cubic trilithium antimonide (space group #225) was studied in DFT-PBEsol, where its wavenumber of the lowest-lying optical phonon at the Brillouin zone centre (negative if imaginary) equals 179.0 1/cm.